| Crystal | Case | Theory | Remark | Distance of closest approach at 1000 eV [angstrom] | Distance of closest approach at 3000 eV [angstrom] |
|---|---|---|---|---|---|
| an isolated pair of neutral Cr and Ga atoms | lowest electronic state found, head-on collision, by centre-of-mass energy | scalar-relativistic LDA | not checked against measurements | 0.529 | 0.3735 |